formula  symmetry  system  measured  theory  result
PbI2 (plumbous iodide)  -  substitutional Ag on the Pb site in a sheet, sublattice concentration 1/12  -  DFT (r2SCAN)  total magnetization of the cell 1 Bohr magnetons; largest atomic spin magnetic moment 0.186 Bohr magnetons
high-pressure clinoenstatite (MgSiO3)  C2/c  Pb substituting for Si, 1 in 8  undoped MgSiO3 (enstatite, Pbca): band gap = 8.8 eV (300 K, normal-incidence specular reflectance)  r2SCAN+rVV10  theoretical largest eigenvalue gap in the neighborhood of the Fermi level 2.985 eV; theoretical occupied-unoccupied gap 2.985 eV